DFT results

Calculations on NiPt2 in P-3m1 with r2SCAN yield an average QTAIM charge of Ni of 0.50 e and an average QTAIM charge of Pt of -0.25 e. Calculations on CmPSe4 in P-1 with r2SCAN+rVV10 yield an average Bader charge of Cm of 1.78 e, an average QTAIM charge of P of 0.51 e and an average QTAIM charge of Se of -0.57 e. With r2SCAN+rVV10, we obtain for C16H13FO3S in P-1 an average QTAIM charge of C of 0.06 e, an average QTAIM charge of H of 0.07 e, an average QTAIM charge of O of -1.30 e, an average QTAIM charge of S of 2.71 e and an average QTAIM charge of F of -0.69 e. Calculations on KCaTmBr6 in P-31c with r2SCAN+rVV10 yield an average QTAIM charge of K of 0.86 e, an average QTAIM charge of Ca of 1.56 e, an average QTAIM charge of Tm of 2.05 e and an average QTAIM charge of Br of -0.75 e.